DFT results

Zn2Au3Ca in No. 63
functional: r²SCAN
absolute value of the nuclear quadrupole coupling constant of zinc: 10.3 MHz
frequency of the uppermost Zn NQR line: 3.09 MHz

CrBiAsO6 in No. 5
functional: r²SCAN+U
absolute value of the nuclear quadrupole coupling constant of chromium: 24.6 MHz
frequency of the uppermost Cr NQR line: 12.3 MHz
EFG V_zz (As): 4.16 ×10²¹ V/m²
EFG asymmetry (As): 0.24
absolute value of the nuclear quadrupole coupling constant of arsenic: 31.3 MHz
frequency of the uppermost As NQR line: 15.8 MHz